Computed values

HSE06 at r2SCAN's lattice run on 4H-carborundum (P6_3mc, no. 186), Cl–O complex (Cl_C–O_i), 4H structure, net charge -1, Cs-symmetric geometry (remark: further local modes may be missing) finished: mean O–Si distance (defect O to 2 Si neighbours) = 1.693 Å
r2SCAN meta-GGA run on elemental silicon, S–O complex (S_Si–O_i), charge state +1, C1 symmetry finished: O–Si separation averaged over 2 neighbours of the defect's oxygen atom (64-site supercell, single-k-point sampling) = 1.620 Å, S–Si separation averaged over 2 neighbours of the defect's sulfur atom (64-site supercell, single-k-point sampling) = 2.282 Å, total magnetic moment (spin contribution) = 1 Bohr magnetons